* ordered Ta$_{1.5}$Nb$_{0.5}$Re (P4/mmm): SevenNet-0 (machine-learned potential) bulk modulus 234 GPa
* Sr$_4$Bi$_2$O (I4mm): PBEsol volume 30.8 Å³/atom
* ZrSeTe (C2/m), uniaxial ε_[100] = +1.6%, ε$_⊥$ = 0: HSE06 (remark: doubtful) calculated smallest direct gap 0.451 eV
* CaYCuGa (F$\bar{4}$3m): PET-OMat-S (machine-learned potential) formation energy -0.35 eV/atom
* ordered BeZn$_{0.5}$Cd$_{0.5}$Se$_2$ (Pm): r2SCAN+D3(BJ)-ATM (remark: doubtful) hole mass (harmonic mean over directions) 0.696 m_e
* Mn$_2$CoB$_2$ (Cmmm): PBEsol formation energy -0.38 eV/atom
* ordered Sc$_{0.25}$Ga$_{0.5}$Al$_{0.25}$N (P$\bar{4}$m2), -3% biaxial strain in (110), no Poisson relaxation: r2SCAN mean distance to the nearest neighbour 1.918 Å, shortest distance from N to its first shell of neighbours 1.868 Å, longest distance from N to its first shell of neighbours 2.033 Å
* GdNbO4 (P2/c): HSE06 (remark: without LO-TO splitting) highest zone-center phonon frequency 819 cm-1